DFT results

bare β-Mo2N(001), recoil ejection of Mo from the surface, Mo recoil perpendicular to and away from the surface, site 0.43 Å below the outermost atom, 2 Mo–N surface bonds, cell area 1.44 nm², 0 K | DFT-r2SCAN (remark: not checked against measurements) | vertical dissociation energy for removing a neutral molybdenum atom at fixed geometry: 7.59 eV
amorphous Si2N2O with 1.7 NH2, 3.4 OH and 3.4 NH per nm², recoil ejection of H from the surface, topmost H, bonded to 1 surface N atom, initial velocity along the outward normal, 1.18 nm² supercell, T = 0 K | HSE06 on r2SCAN geometries (remark: not checked against measurements; a learned potential made the glass) | vertical dissociation energy for removing a neutral hydrogen atom at fixed geometry: 5.11 eV
initially bare amorphous InGaZnO4, then with 6.0 HF per nm² added, recoil ejection of F from the surface, F given momentum along the outward surface normal, 1 F-Zn and 1 F-In bonds to the rest of the surface, Δz = 0.38 Å below the highest atom, 1.16 nm² cell, 0 K | DFT-r2SCAN (remark: not checked against measurements; a learned potential made the glass) | vertical dissociation energy for removing a neutral fluorine atom at fixed geometry: 5.74 eV
initially clean Cu(110) surface with Br at a coverage of 8.4 × 10¹⁴ cm⁻², recoil ejection of Br from the surface, outermost Br atom with 2 Br-Cu bonds to the surface, recoil along the outward surface normal, 0.72 nm² cell, 0 K | DFT-r2SCAN (remark: this method missed its lab check on differences between elements' cohesive energies) | vertical dissociation energy for removing a neutral bromine atom at fixed geometry: 2.96 eV
Si0.5Ge0.5(100)-(2 × 1) with singly H-capped dimer atoms and 6.5 × 10¹⁴ cm⁻² of H replaced by F, recoil ejection of Si from the surface, kick along the outward normal to the Si atom and not to its ligands, which has 3 Si-F and 1 Si-Ge bonds to the surface or its ligands and lies 0.98 Å below the highest atom, 1.22 nm² cell at 0 K | PBEsol on r2SCAN geometries (remark: not checked against measurements) | vertical dissociation energy for removing a neutral silicon atom at fixed geometry: 17.96 eV
initially bare m-HfO2(-111) in which O has been exchanged for S, 3.1 per nm², recoil ejection of S from the surface, outermost S atom with 2 S-Hf bonds to the surface, recoil along the outward surface normal, 1.31 nm² cell, 0 K | r2SCAN+rVV10 on r2SCAN geometries (remark: not checked against measurements) | vertical dissociation energy for removing a neutral sulfur atom at fixed geometry: 7.30 eV
clean (10-10) surface of GaN, recoil ejection of N from the surface, outermost N atom with 3 N-Ga bonds to the surface, recoil along the outward surface normal, 0.99 nm² cell, 0 K | DFT-r2SCAN (remark: not checked against measurements) | vertical dissociation energy for removing a neutral nitrogen atom at fixed geometry: 6.89 eV
amorphous Si3N4 bearing NH2 and NH, reconstructed and then loaded with 6.9 HCl per square nanometre, recoil ejection of SiCl2 from the surface, surface-normal impulse toward the vacuum on all of SiCl2, linked to the slab by 2 Si–N bonds, its Si located 4.09 Å below the uppermost atom, 1.16 nm² cell at 0 K | PBEsol on r2SCAN geometries (remark: not checked against measurements; a learned potential made the glass) | rigid separation energy of neutral SiCl2 from the surface (no atoms relaxed): 8.46 eV
Si(111) with one OH on each top-layer Si atom, recoil ejection of Si from the surface, 0 K, 1.15 nm² cell, Si kicked outward along the normal, 4 Si-Si bonds to the surface, 2.92 Å below the topmost atom | RPBE on r2SCAN geometries (remark: the same calculation in r2SCAN missed its lab check on differences between elements' cohesive energies) | vertical dissociation energy for removing a neutral silicon atom at fixed geometry: 8.09 eV
F-modified α-Al2O3(0001) (O → 2 F, 5.1 nm⁻², from the bare surface), recoil ejection of AlF from the surface, AlF (bridging ligands included) kicked normal to and out of the surface, 2 Al-O, 2 Al-F and 1 F-Al bonds to the surface, Al lying 1.70 Å below the top atom, 1.37 nm² lateral cell, 0 K | r2SCAN+rVV10 on r2SCAN geometries (remark: not checked against measurements) | rigid separation energy of neutral AlF from the surface (no atoms relaxed): 13.06 eV
clean (100) surface of VN, recoil ejection of V from the surface, V recoil perpendicular to and away from the surface, site 0.33 Å below the outermost atom, 5 V–N surface bonds, cell area 0.67 nm², 0 K | RPBE on r2SCAN geometries (remark: not checked against measurements; the free atom's calculated spin isn't the real one's) | vertical dissociation energy for removing a neutral vanadium atom at fixed geometry: 7.34 eV
initially clean Ru(0001) surface with O at a coverage of 7.9 × 10¹⁴ cm⁻², recoil ejection of Ru from the surface, 0 K, 0.76 nm² cell, Ru kicked outward along the normal, 9 Ru-Ru and 2 Ru-O bonds to the surface, 1.16 Å below the topmost atom | DFT-r2SCAN (remark: this method missed its lab check on differences between elements' cohesive energies) | vertical dissociation energy for removing a neutral ruthenium atom at fixed geometry: 8.91 eV